{"formula": "RuAl(110)-supported Ir_4 cluster (bare support)", "case": "lowest form found, unreacted with the surface", "xc": "RPBE", "remark": "the same calculation in r2SCAN+rVV10 missed its lab check; a larger cell may hold a lower, longer shape", "island binding energy per atom with respect to well-separated adatoms (> 0 if bound) [eV]": 0.47, "detachment energy of one atom to an isolated adatom [eV]": 0.63, "energy per atom above the bulk-metal reference [eV]": 0.74, "binding energy per atom relative to free atoms (positive = bound) [eV]": 5.78, "splitting energy into 2-atom + 2-atom adsorbed clusters [eV]": 0.30}
{"formula": "a 2-atom Al cluster on Ag(111)", "case": "lowest form found, unreacted with the surface", "xc": "DFT-PBEsol", "remark": "the same calculation in r2SCAN+rVV10 missed its lab check", "island binding energy per atom with respect to well-separated adatoms (> 0 if bound) [eV]": 0.25, "detachment energy of one atom to an isolated adatom [eV]": 0.50, "energy per atom above the bulk-metal reference [eV]": 0.66, "binding energy per atom relative to free atoms (positive = bound) [eV]": 3.15}
{"formula": "adsorbed Ru cluster of size n = 2 on an isolated MoS2 monolayer with a 1/16 fraction of S vacancies in its top S plane", "case": "lowest form found, unreacted with the surface", "xc": "rev-vdW-DF2", "remark": "the same calculation in r2SCAN+rVV10 missed its lab check; each separated part has a vacancy of its own", "island binding energy per atom with respect to well-separated adatoms (> 0 if bound) [eV]": -0.22, "detachment energy of one atom to an isolated adatom [eV]": -0.44}
{"formula": "4-atom Cu cluster on β-Si3N4(10-10) with 4.5 NH2 and 4.5 NH per nm²", "case": "lowest form found, unreacted with the surface", "xc": "DFT-PBEsol", "remark": "the same calculation in r2SCAN+rVV10 missed its lab check; may include a change of the surface itself", "island binding energy per atom with respect to well-separated adatoms (> 0 if bound) [eV]": 1.31, "detachment energy of one atom to an isolated adatom [eV]": 1.78, "energy per atom above the bulk-metal reference [eV]": 1.63, "binding energy per atom relative to free atoms (positive = bound) [eV]": 2.45, "splitting energy into 2-atom + 2-atom adsorbed clusters [eV]": 0.86}
{"formula": "a 6-atom Al cluster on α-cristobalite SiO2(101) with 4.9 single silanols per nm²", "case": "lowest form found, unreacted with the surface", "xc": "rev-vdW-DF2", "remark": "the same calculation in r2SCAN+rVV10 missed its lab check; may include a change of the surface itself; rests on an intact structure that is metastable against reacting with the surface", "island binding energy per atom with respect to well-separated adatoms (> 0 if bound) [eV]": 1.38, "detachment energy of one atom to an isolated adatom [eV]": 2.22, "energy per atom above the bulk-metal reference [eV]": 1.27, "binding energy per atom relative to free atoms (positive = bound) [eV]": 2.08, "splitting energy into 4-atom + 2-atom adsorbed clusters [eV]": 3.14, "splitting energy into 3-atom + 3-atom adsorbed clusters [eV]": 2.94}
{"formula": "Ru_3 cluster on the clean wurtzite ZnO(10-10) surface", "case": "lowest form found, unreacted with the surface", "xc": "r²SCAN+rVV10", "remark": "this method missed its lab check; rests on an intact structure that is metastable against reacting with the surface; the flat form isn't level", "island binding energy per atom with respect to well-separated adatoms (> 0 if bound) [eV]": 1.48, "detachment energy of one atom to an isolated adatom [eV]": 2.27}
{"formula": "2-atom Sb nucleus on a W(110) substrate", "case": "lowest form found, unreacted with the surface", "xc": "RPBE", "remark": "the same calculation in r2SCAN+rVV10 missed its lab check", "island binding energy per atom with respect to well-separated adatoms (> 0 if bound) [eV]": -0.11, "detachment energy of one atom to an isolated adatom [eV]": -0.22, "binding energy per atom relative to free atoms (positive = bound) [eV]": 4.06}
{"formula": "a 2-atom Bi cluster on Ru(0001)", "case": "lowest form found, unreacted with the surface", "xc": "r²SCAN+rVV10", "remark": "this method missed its lab check", "island binding energy per atom with respect to well-separated adatoms (> 0 if bound) [eV]": 0.04, "detachment energy of one atom to an isolated adatom [eV]": 0.09, "binding energy per atom relative to free atoms (positive = bound) [eV]": 4.34}
{"formula": "cluster of 3 Re atoms on Si(111) terminated by a single H on each top Si atom", "case": "lowest form found, including any reaction with the surface", "xc": "rev-vdW-DF2", "remark": "the same calculation in r2SCAN+rVV10 missed its lab check; it reacts with the surface, and a lower structure may well be missing", "island binding energy per atom with respect to well-separated adatoms (> 0 if bound) [eV]": 0.76, "energy per atom above the bulk-metal reference [eV]": 2.69, "binding energy per atom relative to free atoms (positive = bound) [eV]": 5.39}
{"formula": "MgO(100)-supported Ir_3 cluster (bare support)", "case": "lowest form found, unreacted with the surface", "xc": "DFT-PBEsol", "remark": "the same calculation in r2SCAN+rVV10 missed its lab check", "island binding energy per atom with respect to well-separated adatoms (> 0 if bound) [eV]": 2.20, "detachment energy of one atom to an isolated adatom [eV]": 3.77, "energy per atom above the bulk-metal reference [eV]": 3.77, "binding energy per atom relative to free atoms (positive = bound) [eV]": 4.61}
{"formula": "Ag_6 on single-layer WSe2", "case": "lowest form found, unreacted with the surface", "xc": "r²SCAN+rVV10", "remark": "this method missed its lab check", "island binding energy per atom with respect to well-separated adatoms (> 0 if bound) [eV]": 1.21, "energy per atom above the bulk-metal reference [eV]": 1.25, "binding energy per atom relative to free atoms (positive = bound) [eV]": 1.92, "splitting energy into 4-atom + 2-atom adsorbed clusters [eV]": 2.33, "splitting energy into 3-atom + 3-atom adsorbed clusters [eV]": 2.71}
{"formula": "a 3-atom Ru cluster on Cu(111)", "case": "lowest form found, unreacted with the surface", "xc": "DFT-PBEsol", "remark": "the same calculation in r2SCAN+rVV10 missed its lab check", "island binding energy per atom with respect to well-separated adatoms (> 0 if bound) [eV]": 1.45, "detachment energy of one atom to an isolated adatom [eV]": 2.25, "energy per atom above the bulk-metal reference [eV]": 2.45, "binding energy per atom relative to free atoms (positive = bound) [eV]": 5.31}